Simulation summary

Q: What does PBEsol give for Pt2NiAgCo8 (space group P2/m) (+2% uniaxial strain along [010], other dimensions held)?
A: The average nearest-neighbour interatomic distance is 2.461 Å, the shortest bond length from Ag to its first coordination sphere is 2.576 Å and the distance from silver to the furthest atom in its first coordination sphere is 2.731 Å.

Q: What does r²SCAN give for Cs3K2AuBi2 (space group R-3m, no. 166) (+5.4% shear strain between [0001] and [11-20])?
A: The average nearest-neighbour interatomic distance is 3.372 Å, the shortest bond length from Cs to its first coordination sphere is 3.697 Å and the distance from cesium to the furthest atom in its first coordination sphere is 4.666 Å.

Q: What does r²SCAN give for SrPtAl (space group P213) (on the lattice of SrPtGa)?
A: The average nearest-neighbour interatomic distance is 2.660 Å and the average of the 3 shortest interatomic distances from the Al site is 2.433 Å.

Task: estimate the PBEsol result for Ni7Pt (space group P4/mmm) (on the lattice of Fe7Pt).
Answer: average nearest-neighbour interatomic distance 2.455 Å and average distance from the Ni site to its first coordination shell 2.594 Å

Q: What does r²SCAN give for Nb3Hf3GeSi2 (space group P-62m, no. 189) (on the lattice of Zr3Hf3GeSi2)?
A: The average nearest-neighbour interatomic distance is 2.769 Å and the average of the 11 shortest interatomic distances from the Nb site is 3.070 Å.

Q: What does HSE06+D3 give for C12H10Br2ZnN2O4 (space group P-1, no. 2) (on the lattice of C12H10Cl2ZnN2O4)?
A: The average nearest-neighbour interatomic distance is 1.261 Å and the average of the 5 shortest interatomic distances from the Br site is 2.611 Å.

Task: estimate the r²SCAN result for FePt2Ni (space group P4/mmm) (+4.5% shear strain between [110] and [001]).
Answer: average nearest-neighbour interatomic distance 2.609 Å, shortest bond length from Ni to its first coordination sphere 2.609 Å and distance from nickel to the furthest atom in its first coordination sphere 2.726 Å

Q: What does HSE06+D3 give for C4H9N (space group P21/c, no. 14) (+2.25% shear strain between [100] and [010])?
A: The average nearest-neighbour interatomic distance is 1.082 Å, the shortest bond length from N to its first coordination sphere is 1.025 Å and the distance from nitrogen to the furthest atom in its first coordination sphere is 1.025 Å.

Task: estimate the r²SCAN result for CrZnO2 (space group R-3m, no. 166) (on the lattice of MoZnO2).
Answer: average nearest-neighbour interatomic distance 2.051 Å and average of the 6 shortest interatomic distances from the Cr site 1.936 Å

Task: estimate the PBEsol result for Hf6VCrMn8 (space group I4/mmm, no. 139) (on the lattice of Ti6VCrMn8).
Answer: average nearest-neighbour interatomic distance 2.490 Å and average distance from the Hf site to its first coordination shell 2.669 Å

Task: estimate the r²SCAN result for Cu2GeSTe2 (space group Imm2, no. 44) (+0.75% shear strain between [100] and [010]).
Answer: average nearest-neighbour interatomic distance 2.386 Å, shortest bond length from Te to its first coordination sphere 2.548 Å and distance from tellurium to the furthest atom in its first coordination sphere 2.618 Å

Task: estimate the PBEsol result for MnBeSe2 (space group P-4m2, no. 115) (spins up-up-down).
Answer: average nearest-neighbour interatomic distance 2.317 Å